DFT results

Formula	Symmetry	System	Theory	Result
orthorhombic HfLiZr₂	Pmm2, no. 25	6 GPa	DFT (PBE)	DOS near EF (about ±0.2 eV) 1.118 states/eV per atom
trigonal MoSe₃TeZr	P3m1, no. 156	-2.4% (0001) biaxial strain, out-of-plane dimension fixed	optB88-vdW	DOS near EF (about ±0.2 eV) 0.507 states/eV per atom; energy difference ΔE with respect to the unstrained lattice 11.98 meV per atom; mean in-plane stress (negative in compression) -3.101 GPa
Fe3PtNi4	R-3m	+1.5% biaxial strain in the (0001) plane	DFT (PBEsol)	DOS near EF (about ±0.2 eV) 1.008 states/eV per atom; spin polarisation in the vicinity of the Fermi level -68.68 %; maximum atom-resolved spin moment 2.675 μ_B; energy difference ΔE with respect to the unstrained lattice 6.365 meV per atom; mean in-plane stress (negative in compression) 6.259 GPa
cubic PtW₂	Fm3̄m, no. 225	-	PBEsol+SOC	DOS near EF (about ±0.2 eV) 1.279 states/eV per atom; average Fermi velocity 3.889 10⁵ m/s
cubic GaReZn₄	F4̄3m, no. 216	-	AM05	DOS near EF (about ±0.2 eV) 0.623 states/eV per atom
B2 BeCo	-	-	DFT (PBE)	DOS near EF (about ±0.2 eV) 0.942 states/eV per atom; average Fermi velocity 3.484 10⁵ m/s; spin polarisation in the vicinity of the Fermi level -54.35 %; polycrystalline shear modulus in the Voigt-Reuss-Hill approximation 119.5 GPa; E_Hill 298.4 GPa; second-order elastic constant C11 313.0 GPa
monoclinic B₄Fe₃Mn	Pm, no. 6	(001) in-plane biaxial strain of +1%	DFT (PBE)	DOS near EF (about ±0.2 eV) 0.605 states/eV per atom; spin polarisation in the vicinity of the Fermi level -67.43 %; maximum atom-resolved spin moment 1.674 μ_B
tetragonal CCrNW	I4̄m2, no. 119	-	DFT (PBE)	DOS near EF (about ±0.2 eV) 0.626 states/eV per atom; spin polarisation in the vicinity of the Fermi level 18.61 %; maximum atom-resolved spin moment 1.970 μ_B
SeTeZr	-	two-dimensional crystal, -1.6% in-plane uniaxial strain perpendicular to the shortest lattice vector	DFT (PBEsol)	DOS near EF (about ±0.2 eV) 0.295 states/eV per atom; energy difference ΔE with respect to the unstrained lattice 1.412 meV per atom; uniaxial stress as force per unit width (positive for tension) -0.682 N/m
rhombohedral CrN₂Ta	R3̄m, no. 166	-	DFT-LDA	DOS near EF (about ±0.2 eV) 0.481 states/eV per atom; average Fermi velocity 5.361 10⁵ m/s; spin polarisation in the vicinity of the Fermi level -12.79 %; maximum atom-resolved spin moment 1.700 μ_B
GeSc₂Se₂Te₂	-	two-dimensional crystal	DFT-LDA	DOS near EF (about ±0.2 eV) 0.292 states/eV per atom
TaTiRe2	P2/m	-	rev-vdW-DF2	DOS near EF (about ±0.2 eV) 0.527 states/eV per atom; average Fermi velocity 5.236 10⁵ m/s
CaPd5	P6/mmm	on the lattice of SrPd5	DFT (PBE)	DOS near EF (about ±0.2 eV) 0.865 states/eV per atom
tetragonal GeSi	I4̄m2, no. 119	-	DFT (PBEsol)	DOS near EF (about ±0.2 eV) 0.363 states/eV per atom; average Fermi velocity 13.19 10⁵ m/s
C15 V₂Zr	-	-	DFT (PBE)	DOS near EF (about ±0.2 eV) 2.105 states/eV per atom
rhombohedral CN₄Nb₄Ti	R3m, no. 160	-	DFT-LDA	DOS near EF (about ±0.2 eV) 0.444 states/eV per atom